Simulation summary

## SrCaZn2Si2 (P-3m1), neutral Si interstitial, 24-atom cell, from the pure elements
r2SCAN meta-GGA results
formation enthalpy: 2.33 eV

## Y₂CuZnAs₂O₂ (P4̄m2), neutral V_Zn center, 32-atom supercell, elemental reference states
r2SCAN-L results
remark: doubtful: it includes the strain energy of another functional's geometry
formation enthalpy: 1.74 eV

## In₃GaAl₂As₆ (Cm), neutral Al_In center (site 1 of 3), 36-atom supercell, elemental reference states
GGA-PBEsol results
formation enthalpy: -0.52 eV

## Cd₂STe (I4̄2d), neutral Te_S center, 40-atom supercell, elemental reference states
PET-MAD-S 1.6 (machine-learned potential) results
formation enthalpy: 0.56 eV

## Mg₃RhAl₃Si₂ (P31m), neutral Si_Mg center, 54-atom supercell, elemental reference states
r2SCAN meta-GGA results
formation enthalpy: 1.21 eV

## LaScNi₄ (F4̄3m), neutral V_La center, 24-atom supercell, elemental reference states
DFT-LDA results
remark: doubtful: it includes the strain energy of another functional's geometry
formation enthalpy: 0.87 eV

## MgSc₂Hf (P4/mmm), neutral Mg_Sc center, 48-atom supercell, elemental reference states
PET-MAD-S 1.6 (machine-learned potential) results
formation enthalpy: 0.11 eV

## Fe₆GeSi (P4/mmm), neutral V_Si center, 32-atom supercell, elemental reference states
r2SCAN meta-GGA results
formation enthalpy: 2.75 eV

## LiAlO₂ (I4₁/amd), neutral V_O center, 40-atom supercell, elemental reference states
revTPSS results
remark: doubtful: it includes the strain energy of another functional's geometry
formation enthalpy: 6.90 eV

## In₃Al₄As₄Sb₃ (P1), neutral Sb_In center (next to 4 Sb), 42-atom supercell, elemental reference states
r2SCAN meta-GGA results
formation enthalpy: 1.61 eV

## SnGe2Si5 (I-42m), neutral Si-on-Ge antisite, 32-atom cell, from the pure elements
HSE06 hybrid DFT results
remark: doubtful: it includes the strain energy of another functional's geometry
formation enthalpy: 0.00 eV

## Ti₂Rh₉Cu (P4/mmm), neutral Hᵢ center, 48-atom supercell, elemental reference states
GGA-PBEsol results
formation enthalpy: -0.26 eV

## Ta₂Mo₂Se₅Te₃ (P1), neutral V_Ta center (next to 5 Se and 1 Te), 24-atom supercell, elemental reference states
MACE-MPA-0 (machine-learned potential) results
remark: doubtful: it includes the strain energy of another functional's geometry
formation enthalpy: 3.00 eV

## Ta₇NbC₈ (P2/m), neutral V_Ta center (site 3 of 5), 32-atom supercell, elemental reference states
GGA-PBEsol results
formation enthalpy: 4.85 eV

## CaZnGa₃ (I4̄m2), neutral V_Ga center (5-fold site), 25-atom supercell, elemental reference states
HSE06 hybrid DFT results
remark: doubtful: it includes the strain energy of another functional's geometry
formation enthalpy: 1.17 eV

## Ta₃Nb₅ (P4/mmm), neutral V_Nb center (site 2 of 3), Nb-rich limit, 32-atom supercell
GGA-PBEsol results
formation enthalpy: 3.05 eV

## La₅Ga₄Al (P4/mmm), neutral V_Ga center (site 1 of 2), 40-atom supercell, elemental reference states
vdW-DF3-opt1 results
remark: doubtful: it includes the strain energy of another functional's geometry
formation enthalpy: 1.53 eV

## Tl2HgSiTe4 (I-42m), neutral H interstitial, 32-atom cell, from the pure elements
DFT-LDA results
remark: doubtful: it includes the strain energy of another functional's geometry
formation enthalpy: 0.47 eV

## Hf₆NbSn₂ (P31m), neutral V_Hf center (11-fold site), 27-atom supercell, elemental reference states
GGA-PBEsol results
formation enthalpy: 2.91 eV

## LiCa4B3N6 (Im-3m), neutral B vacancy, 28-atom cell, from the pure elements
r2SCAN+D3(BJ) results
remark: doubtful: it includes the strain energy of another functional's geometry
formation enthalpy: 5.26 eV

## Pt₄Cu₃Al₃ (P1), neutral V_Cu center (next to 2 Al, 4 Cu and 5 Pt), 30-atom supercell, elemental reference states
DFT-LDA results
remark: doubtful: it includes the strain energy of another functional's geometry
formation enthalpy: 1.47 eV

## HfZr₄NbN₆ (P3m1), neutral V_Zr center (site 2 of 4), 36-atom supercell, elemental reference states
r2SCAN meta-GGA results
formation enthalpy: 2.54 eV

## RuPd₇ (Fm3̄m), neutral V_Ru center, Ru-rich limit, 32-atom supercell
DFT-LDA results
remark: doubtful: it includes the strain energy of another functional's geometry
formation enthalpy: 0.78 eV

## TaPt₄Zn₃ (P4/mmm), neutral Pt_Zn center (site 2 of 2), 32-atom supercell, elemental reference states
GGA-PBEsol results
formation enthalpy: 1.06 eV